Calculated properties

Compound, Space group, Functional, Calculated lowest direct band-gap energy E_dir [eV]
Hf2PtS2Se4, P3m1, HISS, 2.080